Crystal & Case & Method & Remark & Molecular adsorption energy (negative if bound) [eV] \\
\hline
amorphous SiO$_2$ with a methylated surface, used as a model of SiOCH, having 2.8 Si-CH$_3$ and 1.4 OH per square nanometer & methanesulfonic acid adsorbed, supercell area of 1.45 nm² & rev-vdW-DF2//r2SCAN+rVV10 & not checked against measurements; one patch of a glass that a learned potential made; the slab may have a lower form & -0.91 \\
clean W(110) & (cyclopentadienyl)tris(dimethylamido)hafnium adsorbed on a full inhibitor layer of 2,2,6,6-tetramethyl-3,5-heptanedione (enol) (bound by Hthd → C11H19O2* + ½ H2; 1.3 per nm²), supercell area of 1.48 nm² & r2SCAN+rVV10 & not checked against measurements & -0.78 \\